Crystal, Space group, Case, Functional, Remark, Result
clean Rh(111) surface, -, "band of the rock of CH2 bonded to C and two Rh (one mode per cell) at the reacting site before the step Et* + H* → C2H6 (earlier: C2H6 dissociates at a bond to H), cell area 1.0 nm²", rev-vdW-DF2, not checked against measurements, "infrared intensity (per cell, field normal to the surface) 0.1 km/mol"
aqueous etch step in which HF₂⁻ breaks the Si-O bond of the Si(OH)₃-OSi(CH₃)₃ cluster (a model for a silylated oxide or low-k layer), -, "1 M etchant, 3 more waters treated explicitly, associative channel", r2SCAN-D4/SMD//B3LYP-D4, "this method missed its lab check; in ωB97M-V/SMD it lies below a neighboring minimum, so is no barrier from that side", "Gibbs energy of the second transition state relative to the separated reactants (Si-O breaks, 25 °C) 34.8 kJ/mol"
N on O's site near the interface of amorphous Al2O3 on amorphous In3GaZn2O8, -, "2.4 Å into the amorphous In3GaZn2O8 from interface 1, at a site bonded to 2 Ga + 1 Zn", HSE06, one site in one model, "net spin moment (charge state +2) 1 μB; length of the N atom's shortest bond, to O (charge state +2) 1.329 Å; intrinsic atomic orbital (IAO) charge of the N atom (charge state +2) -0.23 e; largest Hirshfeld spin of one atom, on N (charge state +2) 0.63 μB"
reaction AlH2(Cp)* → AlH2* + (Cp)* on Al/Cu-terminated θ-CuAl2(101), -, -, harmonic transition-state theory on rev-vdW-DF2, this method missed its lab check on barriers; no saddle was found on the path, "log10 of the forward rate constant in s⁻¹ (200 °C) 7.0; log10 of the forward rate constant in s⁻¹ (300 °C) 8.2; log10 of the forward rate constant in s⁻¹ (400 °C) 9.0; log10 of the backward rate constant in s⁻¹ (300 °C, per site at unit coverages) 8.5; log10 of the reaction probability per collision from the gas (300 °C) 0.0"
a-LaAlO₃, -, "one He atom, at one cell's bottleneck, in a ring of 2 Al, 2 La and 4 O atoms, centred 1.2 Å from the nearest atom of the undisturbed glass, closest contact He to O 2.18 Å", r2SCAN+rVV10, not checked against measurements; a learned potential made the glass; bonds of the glass change, "barrier to permeation (highest point of the easiest path through the glass, relative to the free gas) 1.20 eV; barrier to diffusion (highest point of the easiest path through the glass, relative to the lowest site) 0.99 eV; zero-point correction to the barrier to permeation 0.06 eV"
the gas-phase addition W((CH3)3CN)2(N(CH3)2)2 + SiH2Cl2 → W(SiH2ClNC(CH3)3)((CH3)3CN)(N(CH3)2)2Cl, -, -, transition-state theory with Eckart tunneling on r2SCAN-D4//ωB97X-D3(BJ), not checked against measurements; may be far slower at low pressure, "log10 of the rate constant in cm³ molecule⁻¹ s⁻¹ (100 °C, high-pressure limit) -21.6; log10 of the rate constant in cm³ molecule⁻¹ s⁻¹ (200 °C, high-pressure limit) -20.6; log10 of the rate constant in cm³ molecule⁻¹ s⁻¹ (300 °C, high-pressure limit) -19.9; log10 of the rate constant in cm³ molecule⁻¹ s⁻¹ (400 °C, high-pressure limit) -19.4"
otherwise bare Si(001)-2×1 surface with a full top layer of Sb atoms, -, "reaction Pb (adatom) + Sb (top layer) → Pb (top layer) + Sb (adatom) (incorporation of an adatom), 2.36 nm² surface cell", r2SCAN+rVV10, -, mean length of the Pb atom's bonds to the host (as an adatom) 3.24 Å
gas-phase ion-pair formation e⁻ + CoCp(CO)(CNMe) → CoCp(CNMe)⁻ + CO⁺ + e⁻, -, CNMe: methyl isocyanide, r2SCAN-D4//ωB97X-D3(BJ), not checked against measurements; the double hybrid and the other functionals disagree, thermochemical threshold energy at 0 K 15.07 eV
H-terminated Si(100)-(2×1) (one H per dimer atom), -, "C atom (in C8H18N2Ni; bonded to 2 N and C) of the adsorbed product of the step Si-H* + Ni(iPr-amd)2 → Si-Ni(iPr-amd)* + HiPr-amd (iPr-amd = N,N'-diisopropylacetamidinato), coverage 0.85 × 10¹⁴ cm⁻²", HSE06 ΔSCF on r2SCAN+rVV10 geometries, "its lab check passed, but had no case like this; the product may have lower forms; less sure, as electrons probably drifted into a level that the hole pulls down", "core-level C 1s binding energy (from the vacuum level of the adsorbate-free surface, calibrated to one measured line) 291.39 eV"
gas-phase reaction WO₂Cl₂ + PH₃ → WO₂(PH₂)Cl + HCl, -, -, transition-state theory with Eckart tunneling on PW6B95-D3(BJ)//ωB97X-D3(BJ), the same calculation in ωB97M-V missed its lab check on rates, "log10 of the rate constant in cm³ molecule⁻¹ s⁻¹ (100 °C, high-pressure limit) -29.8; log10 of the rate constant in cm³ molecule⁻¹ s⁻¹ (200 °C, high-pressure limit) -26.3; log10 of the rate constant in cm³ molecule⁻¹ s⁻¹ (300 °C, high-pressure limit) -24.0; log10 of the rate constant in cm³ molecule⁻¹ s⁻¹ (400 °C, high-pressure limit) -22.3"
bare (0001) surface of α-Al₂O₃, -, "O atom (bonded to W, and to Al of the surface) of intact adsorbed WOCl4, coverage 0.73 × 10¹⁴ cm⁻²", r2SCAN+rVV10, "partly dissociated, with a bond stretched by over 18%; at best metastable, as a reacted form is lower; a bond of the surface opens", bond length O-W 1.74 Å; bond length O-Al (to the surface) 1.91 Å; height above the adsorbate-free surface's top heavy atom 2.1 Å
"gallium zinc oxide (amorphous, 1 Ga per 1 Zn)", -, "O atom (bonded to 1 Ga and 3 Zn; 3.28 Å from the defect) at an O vacancy (charge +2; the missing O was bonded to 1 Ga and 3 Zn; nearest metals Ga at 2.1 Å, Zn at 2.2 Å, Zn at 2.3 Å, Zn at 2.4 Å and Zn at 3.7 Å)", r²SCAN, "such values missed their lab check; a learned potential made the glass; the sign means little, as η is near 1", quadrupole coupling C_Q of ¹⁷O -1.35 MHz; field-gradient asymmetry η 0.98
monoclinic HfO2, P21/c, "C on O's site next to La on Hf's site, charge 0, spin 1/2, on the O site with 4 Hf at a mean 2.20 Å, about C1 symmetry, nucleus: O with 3 Hf at 2.02 to 2.14 Å, 4.49 Å from the atom with the most spin", HSE06, -, isotropic ¹⁷O hyperfine coupling a -11.6 MHz; axial ¹⁷O hyperfine coupling b (A∥ = a + 2b) -2.50 MHz; quadrupole coupling eQVzz/h of ¹⁷O -1.03 MHz; field-gradient asymmetry η 0.58; net spin on the atom (in its Voronoi cell) 0.015 electrons; net s spin on the atom (in its PAW sphere) 0.001 electrons
Si₄O₅N₂ film on the Si(001) substrate, -, O atom (bonded to 2 Si at 1.60 to 1.72 Å with an angle of 149°; 2.4 Å from the defect's centre; 0.2 Å into the Si from the interface) at interstitial H (charge -1; 0.1 Å into the amorphous Si4O5N2 from the interface) in a stack, HSE06 ΔSCF, atoms' shifts narrowly missed their lab check; one small model of the interface, core-level O 1s binding-energy shift (relative to the same atom without the defect) -0.79 eV
β-Si₃N₄(0001) with NH₂ at 6.0 × 10¹⁴ cm⁻² and NH at 6.0 × 10¹⁴ cm⁻², -, "reaction N-H* + As(NMe2)3 → N-As(NMe2)2* + HNMe2 (first ligand exchange), 1.50 nm² supercell", HSE06-D3(BJ)//r2SCAN+rVV10, -, "theoretical gap of the thin slab with its surface states (before the step) 4.14 eV; highest occupied level of the slab (before the step, relative to vacuum) -4.87 eV; lowest unoccupied level of the slab (before the step, relative to vacuum) -0.73 eV; theoretical gap of the thin slab with its surface states (at the transition state) 3.76 eV; theoretical gap of the thin slab with its surface states (after the step, with any gaseous product gone) 4.17 eV; highest occupied level of the slab (after the step, with any gaseous product gone, relative to vacuum) -5.03 eV"
gas-phase reaction of Co(CH₂CHCH₂)(CO)₂ with H₂O giving the oxidative-addition product CoH(CH₂CHCH₂)(OH)(CO)₂, -, -, CCSD(T)//ωB97X-D3(BJ), "the same calculation in ωB97M-V missed its lab check on transition metals' reaction enthalpies; a large T1 diagnostic; a species has a lower, rearranged form; the path may end in a higher isomer of the product", reaction enthalpy at 298 K 63.6 kJ/mol
polar orthorhombic (Pca21) Hf0.5Zr0.5O2 with Mg on 3.12% of the cation sites and W on 3.12% of the cation sites, -, "stress-free, one quasi-random Hf15Zr15MgWO64 cell, uniform polarization reversal with oxygen crossing the cation planes, through Pbcm", r2SCAN+rVV10, -, volume per cation site (at the transition state) 32.56 Å³; theoretical band gap (at the transition state) 2.72 eV
(101) surface of α-cristobalite SiO₂ with 4.9 Q³ silanols per nm², -, "reaction Al-O-H* + SiH(NMe2)3 → Al-O-SiH(NMe2)2* + HNMe2 (next cycle's ligand exchange; following O-H* + AlMe3 → O-AlMe2* + CH4 and then O-AlMe2* + H2O → O-AlMe(OH)* + CH4 and then O-AlMe(OH)* + H2O → O-Al(OH)2* + CH4; the grafted Al is bonded to one O and one OH of the surface), 1.63 nm² supercell", r2SCAN+rVV10, the saddle covers only part of the step; the starting surface has a lower form, theoretical gap of the thin slab with its surface states (at the transition state) 3.51 eV
V_O–H pair near the orthorhombic Hf₀.₅Zr₀.₅O₂(100)/amorphous SiO₂ heterointerface, -, "1.8 Å from interface 2, on the orthorhombic Hf₀.₅Zr₀.₅O₂ side", TASK, one site in one model; a metastable level in HSE06; the same calculation in HSE06 missed its lab check, transition level above valence band of orthorhombic Hf0.5Zr0.5O2 (+1/0) 4.45 eV; transition level above valence band of orthorhombic Hf0.5Zr0.5O2 (0/-1) 4.46 eV
bond scission in adsorbed C₂H₆ to give 2 CH₃* on Pt(111), -, -, r2SCAN+rVV10//rev-vdW-DF2, not checked against measurements, reaction energy (each species adsorbed separately) -0.21 eV
water attack on cluster-modeled SiGe (GeH₂(SiH₃)-SiH₃) with Ge-Si bond rupture in aqueous solution, -, "model with 4 extra explicit waters, reacting directly in pure water without forming an adduct", ωB97M-V/C-PCM//B3LYP-D4, this method missed its lab check; a structure keeps a stray imaginary mode, "Gibbs energy of the first transition state relative to the separated reactants (2 Ge-O bonds form and Ge-Si breaks, 25 °C) 216.4 kJ/mol"
amorphous HfO₂ on single-layer WSe₂, -, Hf atom (bonded to 6 O at 2.01 to 2.18 Å; 2.2 Å from the defect's centre; 6.0 Å into the amorphous HfO2 from the interface) at an O vacancy (charge +2; 6.4 Å into the amorphous HfO2 from the interface) in a stack, r2SCAN ΔSCF on HSE06+D3(BJ) geometries, atoms' shifts narrowly missed their lab check; one small model of the interface; includes a wider rearrangement of the stack; an unsure alignment; atoms move off their sites; the defect has rebonded away from its first site; the frozen core made Hf's shifts 21% too large in test molecules, core-level Hf 4f binding-energy shift (relative to the mean line inside the amorphous HfO2 without the defect) 0.18 eV
non-crystalline In–Ga–Zn oxide with [In]:[Ga]:[Zn] = 2:1:2, -, "In atom (bonded to 6 O; 3.76 Å from the defect) at an O vacancy holding one H (charge +1; as H on metal; the missing O was bonded to 2 In and 1 Ga; nearest metals In at 2.0 Å, Ga at 2.0 Å, In at 2.1 Å, Ga at 3.2 Å and Zn at 3.6 Å)", HSE06 on r2SCAN geometries, "such values missed their lab check, which had only other elements; a learned potential made the glass; includes a lasting rearrangement of the glass", quadrupole coupling C_Q of ¹¹⁵In 113 MHz
wurtzite AlN, P63mc, "C on N's site next to O on N's site, charge +1, spin 1/2, about C1 symmetry, nucleus: N with 4 Al at 1.86 to 1.94 Å, 3.08 Å from the atom with the most spin", HSE06, -, isotropic ¹⁴N hyperfine coupling a 6.35 MHz; axial ¹⁴N hyperfine coupling b (A∥ = a + 2b) 2.92 MHz; quadrupole coupling eQVzz/h of ¹⁴N 0.39 MHz; field-gradient asymmetry η 0.68; net spin on the atom (in its Voronoi cell) 0.052 electrons; net s spin on the atom (in its PAW sphere) 0.003 electrons